{"formula": "AlGaN₂", "sg": "P3m1", "case": "biaxial ε∥ = +2%, (0001) plane", "xc": "GGA-PBEsol", "theoretical smallest direct gap [eV]": 2.576}
{"formula": "Sc2Ge2S5", "sg": "P-3m1", "xc": "GW (G₀W₀@PBEsol)", "theoretical smallest direct gap [eV]": 1.242}
{"formula": "Cl₆CoCr", "case": "two-dimensional (2D) nanosheet", "xc": "GGA-PBEsol", "net spin moment [μB/atom]": 0.38}
{"formula": "Sn3Si5C4Ge4", "sg": "P3m1", "case": "at 2.5 GPa", "xc": "GGA-PBEsol", "DOS within ~0.4 eV of EF [states/eV per atom]": 0.210}
{"formula": "GeS₃SeSn", "sg": "P3m1", "xc": "rVV10", "atomic volume [Å³ per atom]": 22.8}
{"formula": "MgPb₂SeTe₂", "sg": "P3m1", "case": "P = 3 GPa", "xc": "r2SCAN+D3(BJ)", "theoretical energy band gap [eV]": 0.40}
{"formula": "O₁₅Pb₅Sn₂Zr₃", "sg": "R3m", "xc": "MACE-MPA-0 (machine-learned potential)", "remark": "without LO-TO splitting", "highest phonon wavenumber at q = 0 (without LO–TO splitting) [cm⁻¹]": 741}
{"formula": "SSeSnZn", "case": "two-dimensional (2D) nanosheet", "xc": "HSE", "remark": "doubtful", "E_vac − E_CBM [eV]": 4.47}
{"formula": "SSeW", "sg": "P6̄m2", "xc": "PBE+D3(BJ)", "a [Å]": 3.213, "lattice parameter c [Å]": 24.92, "calculated density [g/cm3]": 8.791, "mean nearest-neighbor separation [Å]": 2.462}
{"formula": "cristobalite-type AsBO₄", "sg": "I4̄", "case": "biaxial ε∥ = +2%, (110) plane", "xc": "GGA-PBEsol", "static εr": 5.8}
{"formula": "Cu₂O₄SnZn", "sg": "P3̄m1", "case": "biaxial ε∥ = -0.5%, (0001) plane", "xc": "SevenNet-0 (machine-learned potential)", "E_strained − E_unstrained [meV per atom]": 0.263, "⟨σ∥⟩ (tension positive) [GPa]": -0.616}
{"formula": "Ba₂PS₆Sb", "sg": "Fm3̄m", "xc": "DFT-LDA", "atomic volume [Å³ per atom]": 22.5}
{"formula": "CdS", "sg": "P6₃mc", "case": "with the lattice vectors of CdSe", "xc": "HSE06@PBE", "theoretical smallest direct gap [eV]": 1.688, "measured": "unstrained CdS (wurtzite, P63mc): band gap = 2.5 eV (bulk)"}
{"formula": "Mg₄O₈SnZr", "sg": "P2/m", "xc": "rev-vdW-DF2", "remark": "doubtful", "mh* (harmonic average over directions) [m_e]": 1.425}
{"formula": "O₂V", "sg": "Pmc2₁", "case": "P = 3 GPa", "xc": "GGA-PBE", "remark": "not the ground state; doubtful: the cells may differ in a second way, such as a distortion that only some of them made, so their differences needn't come from the stated change", "net spin moment [μB/atom]": 0.02}
{"formula": "Cd₃S₄Zn", "sg": "Cm", "xc": "GGA-PBE", "atomic volume [Å³ per atom]": 24.9}
{"formula": "BrCl₄Cu₅", "sg": "I4/mmm", "xc": "GGA-PBE", "formation energy per atom [eV atom⁻¹]": -0.25}
{"formula": "As₂Ga₂Sr", "sg": "P2₁/c", "xc": "TASK", "remark": "doubtful", "average electron effective mass [m_e]": 0.42}
{"formula": "Li₂NbO₆Ta", "sg": "Pmm2", "xc": "GGA-PBE", "theoretical smallest direct gap [eV]": 2.043}
{"formula": "Cu₂MnSn", "sg": "Cmcm", "case": "biaxial ε∥ = -0.75%, (100) plane", "xc": "SCAN", "DOS within ~0.2 eV of EF [states/eV per atom]": 0.400, "DOS spin polarization near EF [%]": -34.99, "largest single-site spin moment (m_max) [Bohr magnetons]": 3.907, "measured": "unstrained Cu2MnSn (Heusler, Fm-3m): ordered moment = 4.1 μB (for Mn)"}
{"formula": "BiS₄V", "sg": "P2/m", "xc": "PBE+D3(BJ)", "DOS within ~0.2 eV of EF [states/eV per atom]": 0.356, "DOS spin polarization near EF [%]": 24.32, "largest single-site spin moment (m_max) [Bohr magnetons]": 0.183}
{"formula": "W2Mo2SSe7", "sg": "Pm", "xc": "PBE+D3(BJ)", "mh* (harmonic average over directions) [m_e]": 0.872}
{"formula": "SeTeW", "sg": "P6₃mc", "case": "biaxial ε∥ = -2.25%, (0001) plane", "xc": "r2SCAN+D3(BJ)-ATM", "remark": "without LO-TO splitting", "highest phonon wavenumber at q = 0 (without LO–TO splitting) [cm⁻¹]": 289}
{"formula": "MoSe₂Te₂W", "sg": "Cm", "case": "uniaxial [010] strain of +2.4%, laterally clamped", "xc": "rev-vdW-DF2", "average electron effective mass [m_e]": 0.57}